Simulation summary

GGA-PBEsol gives a neutral Hf vacancy in HfTiIr4Zn2 in P4/mmm (32-atom cell) a density of electronic states g(E) within roughly 0.4 eV on either side of the Fermi level of 0.335 states/eV per atom.